Simulation summary

Compound & Symmetry & Case & Theory & Remark & Result \\
\hline
Ta$_{2}$Si & I4/mcm & Ta–Si vacancy pair & PBEsol & not checked against measurements & pair binding energy (positive if bound) for Si vacancy and Ta vacancy 0.10 eV \\
gas-phase protolysis Rh(CH2CHCHCH2)Cp + HCOOH → Rh(CH2CHCHCH2)(HCOO) + CpH & - & - & transition-state theory with Eckart tunneling on ωB97M-V//ωB97X-D3(BJ) & this method missed its lab check on rates & log10 of the high-pressure-limit rate constant (cm³ molecule⁻¹ s⁻¹) at 100 °C -31.0; log10 of the high-pressure-limit rate constant (cm³ molecule⁻¹ s⁻¹) at 200 °C -27.6; log10 of the high-pressure-limit rate constant (cm³ molecule⁻¹ s⁻¹) at 300 °C -25.4; log10 of the high-pressure-limit rate constant (cm³ molecule⁻¹ s⁻¹) at 400 °C -23.7 \\
clean h-La$_{2}$O$_{3}$(0001) & - & reaction La(OCH3)3* + 3 H* (on O) → La vacancy holding 3 H + La(OCH3)3(g) at a top La atom (originally bonded to 6 O), 1.20 nm² cell & r2SCAN+rVV10 & not checked against measurements & E$_{des}$ of the etch product 4.81 eV \\
amorphous InGaZnO$_{4}$ with 6.9 OH/nm² & - & band of the Ga-O stretch of OH bonded to Ga (the higher in wavenumber of 2 such; one mode per cell), 1.2 nm² cell & rev-vdW-DF2 & one small patch, and a learned potential made the glass & mean length of the bonds involved in the stretch 1.807 Å \\
gas-phase reaction HfCp2Cl2 + Si(OH)(NH2)3 → Hf(OSi(NH2)3)CpCl2 + CpH & - & second reactant: a molecular model of a silanol on nitride; surface modeled: silicon nitride & transition-state theory with Eckart tunneling on ωB97M-V//ωB97X-D3(BJ) & not checked against measurements; another of the model's groups binds in the highest saddle, which may lie too low & log10 of the high-pressure-limit rate constant (cm³ molecule⁻¹ s⁻¹) at 100 °C -21.6; log10 of the high-pressure-limit rate constant (cm³ molecule⁻¹ s⁻¹) at 200 °C -20.7; log10 of the high-pressure-limit rate constant (cm³ molecule⁻¹ s⁻¹) at 300 °C -20.1; log10 of the high-pressure-limit rate constant (cm³ molecule⁻¹ s⁻¹) at 400 °C -19.7 \\
bare W(110) substrate & - & ordered monolayer of the alcohol C12H26O (R-OH → RO* + ½ H2, R = dodecyl), 4.04 molecules per nm², 2 per cell & optB88-vdW on rev-vdW-DF2 geometries & not checked against measurements; noisy by about 0.05 eV & work function Φ of the uncoated substrate 5.06 eV \\
adsorbate-free Ir(111) & - & S atom (bonded to H and C, and to Ir of the surface) of intact adsorbed MeSH, coverage 0.98 per nm² & RPBE ΔSCF on r2SCAN+rVV10 geometries & its lab check passed, but had no case like this & sulfur 2p3/2 electron binding energy below the Fermi level after calibration against a single experimental peak 163.73 eV \\
bare GaAs(001)-c(4×4) (β structure) & - & reaction SiH4(g) → SiH3* + H* (dissociative adsorption) at the two atoms of one dimer (bare As and bare As), the dimer is the middle one of its block, 1.28 nm² cell & RPBE//r2SCAN+rVV10 & not checked against measurements; other bonds change too & energy of the product relative to the separated reactants 1.20 eV \\
gas-phase dissociative electron attachment e⁻ + C6F14 → n-C3F7⁻ + n-C3F7 & - & parent molecule: perfluorohexane & r2SCAN-D4//ωB97X-D3(BJ) & not checked against measurements & 0 K thermochemical threshold energy 1.52 eV \\
rutile-type TiO$_{2}$ with 2 In on the Ti sublattice and 2 F on the O sublattice per 8-formula-unit cell & - & lowest arrangement found, stress-free, space group Amm2, the ideal rutile cell's axes a ≤ b & LDA & the same calculation in r2SCAN+rVV10 missed its lab check; undoped rutile TiO2 comes out much too soft & a-axis soft-mode frequency 197 cm⁻¹; soft-mode frequency along the b axis 197 cm⁻¹; soft phonon frequency for polarization along c 147 cm⁻¹; soft-mode share of the a-axis lattice permittivity 0.61; fraction of the b-axis ionic permittivity due to the soft mode 0.61; fractional soft-mode contribution to ε$_{ion}$ along c 0.16 \\
3C-SiC & F-43m & Ga on C's site, charge -1, no free-carrier scattering, 1e20 defects/cm³ & HSE06 (partly with r2SCAN force constants) + T-matrix and Boltzmann transport & the same calculation in r2SCAN missed its lab check on dopants that give free carriers & average phonon-defect scattering rate at 2 THz due to the mass difference only 0.32 ns⁻¹; average phonon-defect scattering rate at 3 THz due to the mass difference only 2.1 ns⁻¹; average phonon-defect scattering rate at 4 THz due to the mass difference only 9.7 ns⁻¹; average phonon-defect scattering rate at 6 THz due to the mass difference only 160 ns⁻¹; average phonon-defect scattering rate at 8 THz due to the mass difference only 120 ns⁻¹; average phonon-defect scattering rate at 12 THz due to the mass difference only 55 ns⁻¹ \\
monoclinic HfO2 & P21/c & N on O's site next to interstitial H, on the O site with 3 Hf neighbours at a mean 2.08 Å, net spin 1 μB at charge +3 and 0 μB at charge +2, in a metastable form at charge +3 & r²SCAN & it has rearranged away from the named sites; one charge is never the lowest (negative U); the pair isn't bound at some charges; one charge would lose its carrier to a band; the host also self-traps holes; from an extrapolated curve; such barriers missed their lab check, and real ones can be far lower & classical thermal barrier for hole capture from the 1D configuration-coordinate model, starting charge state +2 0.31 eV; Marcus activation energy for hole capture by the defect in charge state +2 0.32 eV \\
CH$_{2}$CHCHCH$_{2}$/Ru(10$\bar{1}$1) & - & - & optB88-vdW//rev-vdW-DF2 & the same calculation in rev-vdW-DF2 missed its lab check & energy of adsorption (negative = exothermic) -2.52 eV; formation energy relative to CH$_{4}$(g) and H$_{2}$(g) 2.18 eV \\
Si$_{0.75}$Ge$_{0.25}$(001) 2×1 surface with spectator H adatoms away from the reaction site, its in-plane lattice fixed to that of Si (−1.0% strain) & - & reaction Cl* + H* → HCl(g) (recombinative desorption) at the two atoms of one dimer (Si-Cl and Si-H), 2.36 nm² cell & ωB97M-V//r2SCAN+rVV10 & not checked against measurements; one random arrangement of the alloy & reaction energy ΔE$_{r}$ to the isolated products 3.15 eV; reaction energy with products still adsorbed 2.84 eV; energy of desorption of the gaseous product 0.31 eV \\
polar orthorhombic (Pca21) Hf0.5Zr0.5O2 with Cd on 6.25% of the cation sites and compensating vacancies on 3.12% of the O sites & - & stress-free, one quasi-random Hf15Zr15Cd2O62 cell, uniform polarization reversal through the tetragonal structure & PBEsol & the same calculation in r2SCAN+rVV10 missed its lab check; real films switch at far lower fields & homogeneous-switching coercive field from the path's steepest slope, forward 10.7 MV/cm; intrinsic coercive field from the maximum slope of the switching path, backward 6.0 MV/cm \\
BH$_{3}$ adsorbate on a hydroxylated monoclinic ZrO$_{2}$($\bar{1}$11) surface with a bridging OH coverage of 4.5 per nm² & - & coverage 0.75 per nm², intact & rev-vdW-DF2//r2SCAN+rVV10 & not checked against measurements; a bond of the surface opens & E$_{ads}$ (vs. ½ B$_{2}$H$_{6}$) -1.00 eV \\
amorphous Al2O3 with 7.2 OH per nm² & - & reaction [C5H7O2]* + Mo(PhEt)2 → [C5H7O2]Mo(PhEt)* + PhEt (Mo(PhEt)2 = bis(ethylbenzene)molybdenum) at a full inhibitor layer of acetylacetone (enol) (bound by Hacac + OH* → C5H7O2* + H2O; 3.6 per nm²), less one molecule per cell,, 1.11 nm² cell & rev-vdW-DF2//r2SCAN+rVV10 & not checked against measurements; a lower path may exist; from a constrained structure, not a true saddle; one patch of a glass that a learned potential made; the slab has a lower form & apparent activation energy relative to the separated reactants 2.39 eV \\
bare tetragonal W2N(001), of the β-Mo2N type & - & reaction SiMe3(NMe2) → SiMe3* + NMe2* (SiMe3(NMe2) = (dimethylamino)trimethylsilane), 1.46 nm² cell & r2SCAN+rVV10 & not checked against measurements; the slab has a lower form & energy of the adsorbed products relative to the separated reactants -1.99 eV \\
Co_i in amorphous GeSe$_{2}$ & - & charge 0, mean over cells' lowest sites & r²SCAN & this method missed its lab check; a learned potential made the glass; the guest binds to a flaw of the glass in some cells & d$_{NN}$ of Co 2.33 Å \\
surface of dried amorphous SiO$_{2}$, with exposed Si atoms under strain and 1.4 free OH per square nanometre & - & surface Si atom (bonded to 4 O, and to P of the adsorbate; 1.5 Å below the adsorbate-free surface's top heavy atom) beside intact adsorbed PH3, coverage 0.69 per nm² & r2SCAN on r2SCAN+rVV10 geometries & one small patch, and a learned potential made the glass; the surface is metastable, as it has a lower form & ground-state Bader charge of Si 3.15 e; Bader charge of Si with the core hole (hole charge included) 2.98 e \\
w-AlN & - & substitutional C impurity at the Al site, charge -1, C relaxed off the site, no free-carrier scattering, 1e20 defects/cm³ & HSE06 (partly with r2SCAN force constants) + T-matrix and Boltzmann transport & the same calculation in r2SCAN missed its lab check on dopants that give free carriers; the defect's scattering is probably a little low & mean phonon-defect scattering rate at 2 THz (force-constant perturbation only) 0.39 ns⁻¹; mean phonon-defect scattering rate at 3 THz (force-constant perturbation only) 2.3 ns⁻¹; mean phonon-defect scattering rate at 4 THz (force-constant perturbation only) 8.9 ns⁻¹; mean phonon-defect scattering rate at 6 THz (force-constant perturbation only) 120 ns⁻¹; mean phonon-defect scattering rate at 8 THz (force-constant perturbation only) 130 ns⁻¹; mean phonon-defect scattering rate at 12 THz (force-constant perturbation only) 130 ns⁻¹ \\
O atom elimination from SiOBr upon gas-phase electron capture to leave the SiBr⁻ anion & - & - & CCSD(T)//ωB97X-D3(BJ) & not checked against measurements & 0 K thermochemical threshold energy 4.22 eV \\
polar orthorhombic (Pca21) ZrO2 with Al on 6.25% of the cation sites and compensating vacancies on 1.56% of the O sites & - & (111) film at -1% biaxial strain, one quasi-random Zr30Al2O63 cell, single domain, axis 1 the long one and 3 along the polarization as counted from fluorite & PBEsol & not checked against measurements; functionals disagree widely & piezoelectric stress coefficient e$_{33}$ -2.71 C/m2 \\
isolated Nb atom on free-standing monolayer 1H-MoS$_{2}$ containing a tilt grain boundary of misorientation angle 21.8° made of 5- and 7-membered rings with Mo-Mo homoelemental bonds & - & where it lands, in a periodic sheet of 120 atoms & r2SCAN+rVV10 & the cell has a second, opposite boundary & E$_{HOMO}$ − E$_{vac}$ (atom side) -5.36 eV; bottom empty electronic level, measured from the vacuum level on the side where the atom sits -5.07 eV \\